DFT (r2SCAN) gives the Ag(Ru) defect in B2 ruthenium monosilicide (1 in every 16 substituted) a substitution energy of 4.22 eV.